{"formula": "cadmium zinc arsenide CdZnAs4", "sg": "No. 22", "case": "temperature: 900, bands: hse06, carriers: holes, doping: 19", "xc": "r²SCAN's bands fitted to HSE06's (with spin-orbit coupling)", "Eg used (HSE06+SOC) [eV]": 1.12}
{"formula": "barium copper oxide Ba2Cu2O5", "sg": "No. 33", "xc": "r²SCAN's bands fitted to HSE06's (with spin-orbit coupling)", "Eg used (HSE06+SOC) [eV]": 2.51}
{"formula": "lanthanum bismuth oxide La3BiO7", "sg": "No. 63", "xc": "r²SCAN's bands fitted to HSE06's (with spin-orbit coupling)", "Eg used (HSE06+SOC) [eV]": 2.96}
{"formula": "Ba-Au-Bi compound Ba2AuBi", "sg": "No. 225", "case": "temperature: 300, bands: hse06, carriers: holes, doping: 19", "xc": "r²SCAN's bands fitted to HSE06's (with spin-orbit coupling)", "Eg used (HSE06+SOC) [eV]": 0.56}
{"formula": "magnesium tin telluride MgSn4Te5", "sg": "No. 87", "case": "temperature: 600, bands: hse06, carriers: holes, doping: 19", "xc": "r²SCAN's bands fitted to HSE06's (with spin-orbit coupling)", "Eg used (HSE06+SOC) [eV]": 0.24}
{"formula": "vanadium oxide V2O5", "sg": "No. 85", "case": "temperature: 900, bands: hse06, carriers: electrons, doping: 19", "xc": "r²SCAN's bands fitted to HSE06's (with spin-orbit coupling)", "Eg used (HSE06+SOC) [eV]": 2.70}
{"formula": "cesium potassium antimonide Cs2KSb", "sg": "No. 194", "case": "temperature: 300, bands: hse06, carriers: holes, doping: 19", "xc": "r²SCAN's bands fitted to HSE06's (with spin-orbit coupling)", "Eg used (HSE06+SOC) [eV]": 0.87}
{"formula": "ScInSe2", "sg": "R-3m", "case": "temperature: 300, bands: hse06, carriers: electrons, doping: 19", "xc": "r²SCAN's bands fitted to HSE06's (with spin-orbit coupling)", "Eg used (HSE06+SOC) [eV]": 0.44}
{"formula": "Sb2Te3", "sg": "No. 186", "case": "temperature: 600, bands: hse06, carriers: holes, doping: 19", "xc": "r²SCAN's bands fitted to HSE06's (with spin-orbit coupling)", "Eg used (HSE06+SOC) [eV]": 0.10}
{"formula": "chalcopyrite CuGaTe2", "case": "temperature: 600, bands: hse06, carriers: electrons, doping: 19", "xc": "r²SCAN's bands fitted to HSE06's (with spin-orbit coupling)", "Eg used (HSE06+SOC) [eV]": 1.13}
{"formula": "cesium bismuth antimonide CsBiSb", "sg": "No. 12", "case": "temperature: 600, bands: hse06, carriers: holes, doping: 19", "xc": "r²SCAN's bands fitted to HSE06's (with spin-orbit coupling)", "Eg used (HSE06+SOC) [eV]": 0.41}
{"formula": "CuNbMoTe4", "sg": "Pbcm", "case": "temperature: 600, bands: hse06, carriers: holes, doping: 19", "xc": "r²SCAN's bands fitted to HSE06's (with spin-orbit coupling)", "Eg used (HSE06+SOC) [eV]": 0.57}
{"formula": "Ag3TaTe4", "sg": "P-43m", "case": "temperature: 300, bands: hse06, carriers: holes, doping: 19", "xc": "r²SCAN's bands fitted to HSE06's (with spin-orbit coupling)", "Eg used (HSE06+SOC) [eV]": 1.75}
{"formula": "Zn11SiSb9As", "sg": "P1", "case": "temperature: 600, bands: hse06, carriers: holes, doping: 19", "xc": "r²SCAN's bands fitted to HSE06's (with spin-orbit coupling)", "Eg used (HSE06+SOC) [eV]": 0.42}
{"formula": "NaBiTeSe", "sg": "No. 160", "case": "temperature: 300, bands: hse06, carriers: holes, doping: 19", "xc": "r²SCAN's bands fitted to HSE06's (with spin-orbit coupling)", "Eg used (HSE06+SOC) [eV]": 0.93}
{"formula": "SnSb2Te4", "sg": "No. 186", "case": "temperature: 600, bands: hse06, carriers: holes, doping: 19", "xc": "r²SCAN's bands fitted to HSE06's (with spin-orbit coupling)", "Eg used (HSE06+SOC) [eV]": 0.21}
{"formula": "Cd2Se3S", "sg": "No. 6", "xc": "r²SCAN's bands fitted to HSE06's (with spin-orbit coupling)", "Eg used (HSE06+SOC) [eV]": 0.97}
{"formula": "BaSnGeSbAs", "sg": "No. 77", "case": "temperature: 300, bands: hse06, carriers: electrons, doping: 19", "xc": "r²SCAN's bands fitted to HSE06's (with spin-orbit coupling)", "Eg used (HSE06+SOC) [eV]": 0.44}
{"formula": "Ag2InGaTe4", "sg": "I-4", "case": "temperature: 900, bands: hse06, carriers: electrons, doping: 19", "xc": "r²SCAN's bands fitted to HSE06's (with spin-orbit coupling)", "Eg used (HSE06+SOC) [eV]": 0.93}
{"formula": "Ag2SiTe3", "sg": "Cmc21", "case": "temperature: 600, bands: hse06, carriers: holes, doping: 19", "xc": "r²SCAN's bands fitted to HSE06's (with spin-orbit coupling)", "Eg used (HSE06+SOC) [eV]": 1.12}
{"formula": "magnesium mercury cadmium selenide MgHg2CdSe4", "sg": "No. 121", "xc": "r²SCAN's bands fitted to HSE06's (with spin-orbit coupling)", "Eg used (HSE06+SOC) [eV]": 1.03}
{"formula": "CdSb2I2", "sg": "No. 166", "case": "temperature: 900, bands: hse06, carriers: electrons, doping: 19", "xc": "r²SCAN's bands fitted to HSE06's (with spin-orbit coupling)", "Eg used (HSE06+SOC) [eV]": 1.08}
{"formula": "Pb2TeS", "sg": "No. 31", "case": "temperature: 900, bands: hse06, carriers: holes, doping: 19", "xc": "r²SCAN's bands fitted to HSE06's (with spin-orbit coupling)", "Eg used (HSE06+SOC) [eV]": 0.35}
{"formula": "zinc molybdenum oxide Zn2Mo3O8", "sg": "No. 186", "case": "temperature: 900, bands: hse06, carriers: electrons, doping: 19", "xc": "r²SCAN's bands fitted to HSE06's (with spin-orbit coupling)", "Eg used (HSE06+SOC) [eV]": 2.91}